Computed values

* Y2ScGe2 (space group P4/mbm): DFT-r2SCAN ωp,min over all directions 1.78 eV, largest plasma energy ħω_p along any direction 2.79 eV, root-mean-square band velocity at EF 2.96 10⁵ m/s, electron mean free path–resistivity product λρ_0 25.8 10⁻¹⁶ Ω m², (ρλ)_min (best transport axis) 21.3 10⁻¹⁶ Ω m², ρλ along the worst axis 45.4 10⁻¹⁶ Ω m²
* Zr₃Nb₂GaAl₃ (space group P6₃/mcm): DFT-r2SCAN ωp,min over all directions 2.12 eV, largest plasma energy ħω_p along any direction 3.29 eV, root-mean-square band velocity at EF 2.52 10⁵ m/s, electron mean free path–resistivity product λρ_0 21.1 10⁻¹⁶ Ω m², (ρλ)_min (best transport axis) 14.0 10⁻¹⁶ Ω m², ρλ along the worst axis 28.4 10⁻¹⁶ Ω m²
* Th₆Bi₂Sb (space group I4/mmm): r2SCAN+rVV10 ωp,min over all directions 2.96 eV, largest plasma energy ħω_p along any direction 4.34 eV, root-mean-square band velocity at EF 5.12 10⁵ m/s, electron mean free path–resistivity product λρ_0 17.2 10⁻¹⁶ Ω m², (ρλ)_min (best transport axis) 14.7 10⁻¹⁶ Ω m², ρλ along the worst axis 26.3 10⁻¹⁶ Ω m²
* NiRuTaTe₂ (space group P2₁): r2SCAN+rVV10 ωp,min over all directions 0.77 eV, largest plasma energy ħω_p along any direction 2.11 eV, root-mean-square band velocity at EF 1.76 10⁵ m/s, electron mean free path–resistivity product λρ_0 49.6 10⁻¹⁶ Ω m², (ρλ)_min (best transport axis) 24.5 10⁻¹⁶ Ω m², ρλ along the worst axis 113.8 10⁻¹⁶ Ω m²
* Gd2NiSb4 (space group P-4m2): r2SCAN+rVV10 ωp,min over all directions 1.43 eV, largest plasma energy ħω_p along any direction 4.28 eV, root-mean-square band velocity at EF 5.58 10⁵ m/s, electron mean free path–resistivity product λρ_0 22.2 10⁻¹⁶ Ω m², (ρλ)_min (best transport axis) 15.8 10⁻¹⁶ Ω m², ρλ along the worst axis 116.2 10⁻¹⁶ Ω m²
* LaYGe3 (space group C2221): DFT-r2SCAN ωp,min over all directions 0.94 eV, largest plasma energy ħω_p along any direction 1.41 eV, root-mean-square band velocity at EF 2.34 10⁵ m/s, electron mean free path–resistivity product λρ_0 95.0 10⁻¹⁶ Ω m², (ρλ)_min (best transport axis) 65.8 10⁻¹⁶ Ω m², ρλ along the worst axis 138.1 10⁻¹⁶ Ω m²
* ScTa₄C₃F (space group P-3m1): r2SCAN+rVV10 ωp,min over all directions 0.08 eV, largest plasma energy ħω_p along any direction 2.75 eV, root-mean-square band velocity at EF 3.53 10⁵ m/s, electron mean free path–resistivity product λρ_0 43.8 10⁻¹⁶ Ω m², (ρλ)_min (best transport axis) 29.2 10⁻¹⁶ Ω m², transport spin polarisation Pt (negative for minority spin) 0.0 %
* TiRuAs (space group Pnma): DFT-r2SCAN ωp,min over all directions 2.25 eV, largest plasma energy ħω_p along any direction 3.06 eV, root-mean-square band velocity at EF 2.25 10⁵ m/s, electron mean free path–resistivity product λρ_0 17.5 10⁻¹⁶ Ω m², (ρλ)_min (best transport axis) 13.3 10⁻¹⁶ Ω m², ρλ along the worst axis 21.2 10⁻¹⁶ Ω m²